{"compound": "TiMo3Si2C6", "space_group": "P3m1", "method": "r2SCAN+rVV10", "remark": "doubtful: the average over energy may be far from the value at the Fermi level itself, and can even change the other way", "DOS within ~0.4 eV of EF [states/eV per atom]": 0.417}